First-principles data

crystal  space group  case  functional  remark  substitution energy [eV]
gallium aluminum arsenide Ga$_{5}$Al$_{3}$As$_{8}$  P3m1, No. 156  Ge dopant on a Ga site (site 5 of 5), 1 in 15  r²SCAN+D3(BJ)  doubtful: it includes the strain energy of another functional's geometry  1.6
Ge2Si5C  I-4  As substituting for Si (next to 4 Si), 1 in 20  WC  doubtful: it includes the strain energy of another functional's geometry  0.1
MgZnO2  Cm  La substituting for Mg (site 2 of 3), 1 in 6  PET-MAD-S 1.6 (machine-learned potential)  -  0.6
fcc Pa  -  substitutional La, 1 in 27  MACE-MPA-0 (machine-learned potential)  -  0.9
WMoS$_{3}$Te  P3m1, No. 156  P dopant on a S site (site 1 of 3), 1 in 12  PET-MAD-S 1.6+D3(BJ) (machine-learned potential)  -  1.4
rhodium oxide RhO$_{2}$  P4$_{2}$/mnm, No. 136  Sb dopant on a Rh site, 1 in 8  DFT (r2SCAN)  doubtful  -2.2
Zn$_{6}$S$_{5}$Se  P3m1, No. 156  As dopant on a S site (site 5 of 5), 1 in 20  DFT (LDA)  doubtful: it includes the strain energy of another functional's geometry  2.7
NiAs-type PtSb  P6$_{3}$/mmc, No. 194  Au dopant on a Pt site, 1 in 16  PET-OMAD-S (machine-learned potential)  -  0.8